* wolframite-type scandium orthoniobate in P2/c, no. 13: TASK calculated excess of the least direct gap over the band gap in TASK 0.09 eV